* Pt2NiIn (I4/mmm): r²SCAN C$_{abs}$/V of a small sphere in water (400–700 nm) 16 μm²/μm³, C$_{abs}$/V of a small sphere in water (700–1350 nm) 5.3 μm²/μm³
* Y$_{3}$Pd$_{4}$Zn$_{2}$ (C2/m, no. 12): r²SCAN C$_{abs}$/V of a small sphere in water (400–700 nm) 23 μm²/μm³, C$_{abs}$/V of a small sphere in water (700–1350 nm) 5.1 μm²/μm³
* Ti3Rh4In (Pmma): r²SCAN C$_{abs}$/V of a small sphere in water (400–700 nm) 8.6 μm²/μm³, C$_{abs}$/V of a small sphere in water (700–1350 nm) 5.7 μm²/μm³
* hexagonal BaVS$_{3}$ (P6$_{3}$/mmc, no. 194): r²SCAN C$_{abs}$/V of a small sphere in water (400–700 nm) 8.6 μm²/μm³, C$_{abs}$/V of a small sphere in water (700–1350 nm) 9.1 μm²/μm³
* Ba$_{4}$Al$_{3}$Ge$_{5}$ (P$\bar{6}$m2, no. 187): r²SCAN C$_{abs}$/V of a small sphere in water (400–700 nm) 14 μm²/μm³, C$_{abs}$/V of a small sphere in water (700–1350 nm) 9.3 μm²/μm³
* CaCu$_{3}$Sn$_{2}$ (C2/m, no. 12): r²SCAN C$_{abs}$/V of a small sphere in water (400–700 nm) 19 μm²/μm³, C$_{abs}$/V of a small sphere in water (700–1350 nm) 6.6 μm²/μm³
* ThNbC$_{2}$ (Pnma, no. 62): r²SCAN C$_{abs}$/V of a small sphere in water (400–700 nm) 13 μm²/μm³, C$_{abs}$/V of a small sphere in water (700–1350 nm) 6.6 μm²/μm³
* Mg$_{7}$Cu (P$\bar{6}$m2, no. 187): r²SCAN C$_{abs}$/V of a small sphere in water (400–700 nm) 5.6 μm²/μm³, C$_{abs}$/V of a small sphere in water (700–1350 nm) 1.4 μm²/μm³